First-principles data

Task: estimate the r2SCAN result for ordered Ta0.5Nb0.5P (Imm2, No. 44).
Answer: cell volume per atom 15.9 Å³ per atom

Q: What does TPSS give for Ag on the vanadium site in VMn (Pm-3m, No. 221) (1 in every 16 substituted) (remark: doubtful: it includes the strain energy of another functional's geometry)?
A: The substitution energy is 3.29 eV.